tetragonal Mo5Ta2 in I4/mmm, No. 139
functional: r2SCAN meta-GGA
density of states within about 0.2 eV of the Fermi energy: 0.478 states/eV per atom

monoclinic CrSc2F8 in C2/m, No. 12
functional: N12
remark: doubtful
harmonic average of the effective mass of holes over crystal directions: 4.306 m_0

monoclinic MgCa2Ba in C2/m, No. 12, Y substitutional on Ba (Y_Ba), substituted fraction x = 1/8
functional: HSE06 hybrid DFT
density of states within about 0.4 eV of the Fermi energy: 0.901 states/eV per atom

A15 AuTa3, Nb substitutional on Ta (Nb_Ta), substituted fraction x = 1/24
functional: DFT (PBEsol)
remark: doubtful: the average over energy may be far from the value at the Fermi level itself, and can even change the other way
density of states within about 0.4 eV of the Fermi energy: 1.107 states/eV per atom

trigonal ordered K0.5Na0.5CuTe in P-3m1, No. 164, (11-20) face, thickness t = 6.6 Å
functional: HISS
computed energy gap: 2.80 eV

Au5Ag2 in C2/c, (001) surface, 7.5 Å film
functional: r2SCAN+SOC
computed energy gap: 0.00 eV

MgTi2Pt2CuZn2 in P-4m2, neutral Zn-on-Ti antisite, 32-atom cell, from the pure elements
functional: PET-OMat-S (machine-learned potential)
defect formation energy: 0.76 eV

BaMgAu2Ga in I-4m2, (100) surface, 4.4 Å film
functional: r2SCAN+SOC
WF: 2.62 eV

Ba3Ga2Ge2 in Immm, (010) surface, 10.0 Å film
functional: DFT (PBEsol)
specific surface energy: 0.79 J m-2

Ti2InAl in P4/mmm, (110) surface, 8.1 Å film
functional: v2-sregTM
WF: 4.13 eV

monoclinic Rh2AsBi in P21/c, No. 14, (010) face, thickness t = 9.8 Å
functional: HSE06 hybrid DFT
WF: 4.58 eV

Au2GaSb in I-42d, (110) surface, 8.0 Å film
functional: DFT-LDA
remark: doubtful: the cells may differ in a second way, such as a distortion that only some of them made, so their differences needn't come from the stated change
WF: 4.81 eV

BaGaSbF in P4/nmm
functional: HSE06 hybrid DFT
density of states within about 0.4 eV of the Fermi energy: 0.161 states/eV per atom

CaPdMnGe2 in I-4m2, (100) surface, 8.3 Å film
functional: r2SCAN meta-GGA
density of states within about 0.2 eV of the Fermi energy: 0.529 states/eV per atom
maximum spin magnetic moment on a single atom: 3.951 μ_B

tetragonal KMnCl3 (potassium manganese trichloride) in P4/mbm, No. 127, (101) face, thickness t = 8.1 Å
functional: HSE06 hybrid DFT
remark: not the ground state
E_vac − E_CBM: 2.65 eV

rhombohedral InMoF6 in R-3, No. 148
functional: DFT (PBEsol)
computed largest energy gap near the Fermi level: 0.877 eV
computed energy gap between occupied and unoccupied states: 0.877 eV

tetragonal GaZn3Pt4 in I4/mmm, No. 139
functional: PET-OMat-S (machine-learned potential)
formation energy from the elements: -0.58 eV per atom

BaNiGe in Pnma, (010) surface, 4.2 Å film
functional: DFT (PBEsol)
E_vac − E_CBM: 2.40 eV

stannite HgCu2GeS4
functional: DFT (PBEsol)
reflectance (589 nm): 30.89 %
refractive index n (λ = 589 nm): 3.020
extinction coefficient κ (λ = 589 nm): 1.149
refractive index n (λ = 193 nm): 2.194
extinction coefficient κ (λ = 193 nm): 1.739
strong-absorption onset (α = 10 μm⁻¹): 1.407 eV

rhombohedral NiCoHf2Si2 in R3m, No. 160
functional: MGGAC
density of states within about 0.4 eV of the Fermi energy: 0.583 states/eV per atom
spin polarization around the Fermi energy: -52.03 %
maximum spin magnetic moment on a single atom: 0.981 μ_B

Pb4SSe2Te in P4/mmm, (110) surface, 15.4 Å film
functional: r2SCAN meta-GGA
E_vac − E_CBM: 3.74 eV

triclinic AlBr4 in P-1, No. 2, neutral Li interstitial defect (Li_i), pure-element reservoirs, 30-atom supercell
functional: r2SCAN+D3(BJ)
defect formation energy: -2.13 eV

monoclinic ordered Cd0.5Zn0.5GeO3 in C2/c, No. 15
functional: DFT (PBEsol)
atomic volume: 13.1 A^3/atom

monoclinic IrY2Si2 in C2/m, No. 12, Ge substitutional on Si (Ge_Si) (next to 1 Ir, 1 Si and 7 Y), substituted fraction x = 1/12
functional: vdW-DF
remark: doubtful: it includes the strain energy of another functional's geometry
ΔE_sub: -0.02 eV